ωB97M-V//ωB97X-D3(BJ) run on the gas-phase dissociative electron attachment e⁻ + Ir(hfac)(C2H4) → Ir(C2H4)⁻ + hfac, hfac: hexafluoroacetylacetonato (remark: not checked against measurements; a ground state's spin is unsure; spin-contaminated) finished: thermochemical threshold energy at 0 K = 3.43 eV
CCSD(T)//ωB97X-D3(BJ) run on ion-pair production in the gas phase (e + SiFClBrI → SiFClBr⁺ + I⁻ + e) (remark: not checked against measurements) finished: thermochemical threshold energy at 0 K = 8.18 eV
GGA-PBEsol run on O at the Σ13 (431) symmetric tilt grain boundary about [-111] in bcc Mo, areal solute density 1/1.01 nm⁻² (remark: only its sign in r2SCAN was checked against measurements) finished: Rice-Wang change in the work of separation per solute atom (negative if embrittling) (solute at its most stable site on either fracture surface) = -1.91 eV
LAK on r²SCAN geometries run on a-InGaZnO4 obtained at a quenching rate of 3 K ps⁻¹, Zn atom (bonded to 4 O; 2.87 Å from the defect) at an O vacancy holding two H (charge 0; as two H on metals; the missing O was bonded to 2 In and 1 Zn; nearest metals In at 2.0 Å, In at 2.1 Å, Zn at 2.2 Å, Ga at 2.9 Å and Zn at 3.3 Å) (remark: such values missed their lab check; a learned potential made the glass; the sign means little, as η is near 1) finished: quadrupole coupling C_Q of ⁶⁷Zn = 29.6 MHz